First-principles data

At the SCAN+rVV10 level, ZrTeSe4 (space group P2/m) shows a strong-absorption onset (α = 10 μm⁻¹) of 1.398 eV, a reflectivity at 589 nm of 46.58 %, a refractive index n (λ = 589 nm) of 3.766, a k at 589 nm of 2.342, a refractive index n (λ = 193 nm) of 1.119 and a k at 193 nm of 1.586. According to PBEsol, cubic GaAuCa₂ (space group Fm3̄m) has a lowest ω_opt(Γ) (< 0 if imaginary) of 67.53 cm^-1. At the PBEsol level, a (112̄0) slab of wurtzite AlP (space group P6₃mc) (15.4 Å slab) shows an electron affinity χ of 3.94 eV. According to r2SCAN+SOC, a (112̄0) slab of rhombohedral SrBaF₂ (space group R3̄m) (6.6 Å slab) has a surface energy γ of 0.41 J/m². According to PET-OMat-S (machine-learned potential), tetragonal Ag₈Ni (space group I4/mmm) has an E_f of 0.07 eV/atom. At the PET-MAD-S 1.6 (machine-learned potential) level, a (100) slab of tetragonal PtB (space group I4/mmm) (3.8 Å slab) shows a surface energy γ of 2.00 J/m². At the r2SCAN level, a neutral Ti vacancy (13-fold site) in Ti3IrCo2 (space group P4/mmm) (24-atom cell) (remark: doubtful: a label or description may not fit the structure that was computed) shows a cell spin magnetic moment of 7.184 μB. At the HSE06 level, a Ga-for-Sn substitution (Ga_Sn) (next to 3 Si and 1 Sn) in monoclinic Sn₃GeSi₁₂ (space group Cm) (substituted fraction x = 1/9) (remark: doubtful: it includes the strain energy of another functional's geometry) shows a substitution energy E_sub of -0.54 eV. According to PET-MAD-S 1.6 (machine-learned potential), hexagonal AlHg₂ZnSr₂ (space group P6̄m2) has an E_f of -0.41 eV/atom. At the HSEsol level, tetragonal K₂CsBr₃ (space group I4/mmm) shows a stiffness matrix element C44 of 4.12 GPa, a Poisson's ratio (Hill) of 0.288, a vL (polycrystal) of 2.724 km s⁻¹, a polycrystalline transverse sound velocity of 1.486 km s⁻¹ and an elastic-constant Debye temperature TD of 144.6 K. According to r2SCAN, a neutral Y-on-Fe antisite (Y_Fe) in hexagonal Ni₂Fe₃Y (space group P6/mmm) (supercell of 36 atoms) has an average outward displacement of the defect's nearest neighbors of 0.174 Å and a maximum atomic displacement in the host lattice of 0.211 Å. According to WC, γ2-Al₈Mn₅ has a DOS within ~0.4 eV of EF of 0.763 states/eV per atom, a spin polarization near EF of -8.76 % and a largest atomic spin magnetic moment of 2.558 μB. At the HSE06 level, tetragonal CoCrTa₂ (space group P4/mmm) shows a DOS within ~0.4 eV of EF of 0.549 states/eV per atom. According to TM, a thin (001)-oriented layer of Al₄NiSc₂Si₂ (slab thickness of about 9 Å, indexed in the ordered cell, Sc atoms nearest the surface replaced with Lu) (remark: doubtful: the cell isn't fully relaxed) has a work function of 2.91 eV. According to PBEsol, tetragonal Zn₄Pt₂Ba (space group P4₂/mnm) has a stiffness matrix element C33 of 148.0 GPa, a stiffness matrix element C44 of 41.39 GPa, a Poisson's ratio (Hill) of 0.355, a vL (polycrystal) of 3.656 km s⁻¹, a polycrystalline transverse sound velocity of 1.732 km s⁻¹ and an elastic-constant Debye temperature TD of 221.4 K. At the r2SCAN level, an Ir-for-Ge substitution (Ir_Ge) in chalcopyrite ZnGeP₂ (space group I4̄2d) (substituted fraction x = 1/8) (remark: doubtful) shows a cell spin magnetic moment of 1 μB and a largest atomic spin magnetic moment of 0.270 μB.